{"formula": "amorphous SiO2 surface with an F coverage of 4.1 nm⁻²", "case": "ligand transfer F* + Al(C2H5)3 → C2H5* + AlF(C2H5)2, which hands C2H5 to a top Si atom (originally bonded to 3 O and 1 F), 1.45 nm² surface cell", "xc": "r2SCAN+rVV10", "remark": "not checked against measurements; one patch of a glass that a learned potential made; the surface is metastable, as it has a lower form", "adsorption energy before reaction (negative if bound) [eV]": -0.74, "reaction energy (from the separated reactants to the separated products) [eV]": -0.78, "reaction energy (from the separated reactants to the adsorbed products, before desorption) [eV]": -1.19, "desorption energy of the gaseous product [eV]": 0.41}